Simulation summary

crystal, symmetry, method, result
Ca2SnBi6, C2/m, r2SCAN+rVV10, number of 5s electrons per tin atom in filled states 1.8; band center ε_5s − E_F of occupied Sn states -6.80 eV; number of 5p electrons per tin atom in filled states 2.7; band center ε_5p − E_F of occupied Sn states -2.55 eV; number of 6s electrons per bismuth atom in filled states 1.9; band center ε_6s − E_F of occupied Bi states -10.75 eV
Ti4V9, R-3m, DFT (r2SCAN), number of 3d electrons per titanium atom in filled states 2.9; band center ε_3d − E_F of occupied Ti states -0.98 eV; number of 3d electrons per vanadium atom in filled states 4.0; band center ε_3d − E_F of occupied V states -1.21 eV